Simulation summary

Compound  Functional  z(Mn) − z(top atoms of clean surface) [Å]  Shift of Mn from its lattice site [Å]  d_min(Mn–Ir) [Å]  QTAIM charge of Mn [e]  Change in the slab's magnetic moment [μB]  Maximum atomic displacement d_max in the host [Å]
substitutional Mn atom in the topmost atomic layer of the stepped Ir(211) surface  rev-vdW-DF2  0.04  0.07  2.63  0.75  3.4  0.05